Calculated properties

Crystal	Space group	System	Theory	Remark	Log10 of the vacancies per host atom needed to trap half of the Ar (100 °C)	Log10 of the vacancies per host atom needed to trap half of the Ar (400 °C)	Log10 of the vacancies per host atom needed to trap half of the Ar (800 °C)
RuAl	Pm-3m	one Ar atom captured by the Al monovacancy	RPBE on rescaled r2SCAN geometries	not checked against measurements; the small cell strains the interstitial, raising its energy; the lone vacancy reconstructs, with one Ru atom moved from its own site to a site of Al	-75.0	-41.5	-25.9
Al3Sc	Pm-3m	one Ar atom captured by the Sc monovacancy	r2SCAN meta-GGA	not checked against measurements; the small cell strains the interstitial, raising its energy	-52.1	-28.5	-17.6